First-principles data

Within r2SCAN+U, La<sub>3</sub>Br<sub>7</sub> (Im-3m, #229) is found to have a largest atomic moment of 0.24 μB, a magnetisation of 0.00 T, a size of the spin polarisation at Fermi level of 93 % and a lead of parallel spins over the best other order of 41.3 meV per magnetic atom.

Within r2SCAN+D4, TeCl (C2/m) is found to have a net moment of 0.00 μB/atom.

Within DFT-PBE, InAu6Dy (Pmmn) is found to have a volume of 19.6 Å³/atom.

KPt<sub>3</sub>AlO<sub>8</sub> (R-3m, #166) was studied in DFT-r2SCAN, where its computed least direct gap equals 2.48 eV.

Eu<sub>2</sub>Rh<sub>5</sub>B<sub>4</sub> (Fmmm, #69) was studied in DFT-r2SCAN, where its largest atomic moment equals 6.69 μB, its magnetisation equals 1.01 T, its size of the spin polarisation at Fermi level equals 72 % and its lead of parallel spins over the best other order equals 13 meV per magnetic atom.

Within r2SCAN+U, Rb2NaCoCl6 (Immm) is found to have a density of 2.94 g/cm³ and an energy above competing phases of 45 meV/atom.

Y<sub>2</sub>Mg<sub>4</sub>Ga<sub>2</sub>Si (Amm2, #38) was studied in DFT-r2SCAN, where its net moment equals 0.00 μB/atom.

Within r2SCAN+rVV10, CsRbSe (F-43m, #216) is found to have a shear modulus of 5 GPa and a Young's modulus of 14 GPa.

Ti<sub>5</sub>ReMn<sub>2</sub> (I4/mmm, #139) was studied in DFT-r2SCAN, where its largest atomic moment equals 3.14 μB, its magnetisation equals 0.08 T and its size of the spin polarisation at Fermi level equals 63 %.

Within r2SCAN+rVV10, Y<sub>2</sub>ScH<sub>3</sub>Te<sub>3</sub> (P-62m, #189) is found to have a volume of 18.4 Å³/atom.

LiDyS<sub>2</sub> (R-3m, #166) was studied in DFT-r2SCAN, where its energy of formation equals -2.10 eV/atom.

Within DFT-r2SCAN, La2TaN2 (P4/nmm) is found to have a net moment of 0.00 μB/atom.